DFT results

periclase (magnesia), Cr atom occupying a Mg lattice site, +1 charge state with 3 unpaired e⁻ by r2SCAN meta-GGA -> separation between the chromium atom and each of its 6 nearest oxygen atoms 2.03 Å, Cr–O stretching force constant for the 6 nearest O neighbors 4.1 eV/Å²
β-Ga2O3 (space group C2/m), Cr on Ga's site, octahedral Ga site, neutral, 3 unpaired electrons by r2SCAN meta-GGA -> separation between the chromium atom and each of its 3 nearest oxygen atoms 1.97 Å, Cr–O stretching force constant for the 3 nearest O neighbors 6.8 eV/Å², separation between chromium and its 4th closest neighboring oxygen atom 2.00 Å, Cr–O stretching force constant for the 4th nearest O atom 5.2 eV/Å², interatomic distance r between Cr and its 5th–6th closest O atoms 2.04 Å, radial spring constant between chromium and the 5th to 6th closest oxygen atoms 3.6 eV/Å²
bromellite (beryllia), Cr atom occupying a Be lattice site, -1 charge state with 5 unpaired e⁻ by r2SCAN meta-GGA -> d$_{NN}$(Cr–O) 1.96 Å, bond-stretching force constant k between Cr and its nearest O neighbor 10.8 eV/Å², Cr–O distance (2nd to 4th nearest O atoms) 2.01 Å, Cr–O stretching force constant for the 2nd to 4th nearest O atoms 9.9 eV/Å²